Within r²SCAN, tetragonal Hf₂ZrSb (P4₂/mmc) is found to have a net magnetization of 0.00 μB/atom.
rhombohedral Mg₃Ga₂S₆ (R3) was studied in r²SCAN+rVV10, where its net magnetization equals 0.00 μB/atom.
Within HSE, Mg14CdZnO16 (I4/mmm) is found to have a net magnetization of 0.00 μB/atom.
monoclinic Mn₂Ti₃O₈ (C2/m) was studied in r²SCAN+U, where its net magnetization equals 0.00 μB/atom.
trigonal CdSe (P3₂21) was studied in HSE06+D3, where its net magnetization equals 0.00 μB/atom.
hexagonal LaPd₆Sn₄ (P6̄m2) was studied in r²SCAN, where its net magnetization equals 0.00 μB/atom.
Within r²SCAN, rhombohedral Tl₆IO₁₂ (R3̄) is found to have a net magnetization of 0.00 μB/atom.
NiNbO3 (P-1) was studied in r²SCAN+U, where its net magnetization equals 0.00 μB/atom.
Within optB86b-vdW, β-Ga2Se3 (Cc) is found to have a net magnetization of 0.00 μB/atom.
orthorhombic SrS₃ (Aea2) was studied in rev-vdW-DF2, where its net magnetization equals 0.00 μB/atom.
Within r²SCAN, tetragonal HfNbN₂ (P4/mmm) is found to have a net magnetization of 0.00 μB/atom.
Within r²SCAN, SrPd4Si2 (Cmmm) is found to have a net magnetization of 0.00 μB/atom.
Within r²SCAN+rVV10, Sc6BeTe2 (P-62m) is found to have a net magnetization of 0.00 μB/atom.
triclinic AuIn₃O₆ (P1̄) was studied in r²SCAN, where its net magnetization equals 0.00 μB/atom.
rock-salt HfC (Fm-3m) was studied in r²SCAN+rVV10, where its net magnetization equals 0.00 μB/atom.
MgV4Se8 (F-43m) was studied in r²SCAN, where its net magnetization equals 0.46 μB/atom.
Ti3CdC2 (P63/mmc) was studied in r²SCAN, where its net magnetization equals 0.00 μB/atom.
Within r²SCAN, rhombohedral LiMnCl₃ (R3̄) is found to have a net magnetization of 0.00 μB/atom.
Within optB86b-vdW, orthorhombic RbOH·H₂O (Cmc2₁) is found to have a net magnetization of 0.00 μB/atom.
Within PBE0, orthorhombic Sr₃Hf₂O₇ (Ccce) is found to have a net magnetization of 0.00 μB/atom.
Within r²SCAN+rVV10, monoclinic Co₃PtTe₈ (C2/m) is found to have a net magnetization of 0.00 μB/atom.
Within r²SCAN+rVV10, PdIn3Sn4 (I4/mmm) is found to have a net magnetization of 0.00 μB/atom.
Within r²SCAN, orthorhombic Na₃VO₄ (Pmn2₁) is found to have a net magnetization of 0.00 μB/atom.
Within HSE, orthorhombic Rb₃NbO₄ (Pnma) is found to have a net magnetization of 0.00 μB/atom.